{"compound": "beta-trisilicon tetranitride", "system": "vanadium at the silicon position, most stable configuration of each charge state", "method": "DFT (r2SCAN)", "remark": "not checked against measurements", "(+/0) CTL above the VBM [eV]": 0.94, "pressure coefficient of ε(+1/0) − E_V [meV/GPa]": 11, "pressure coefficient of E_C − ε(+1/0) [meV/GPa]": 3}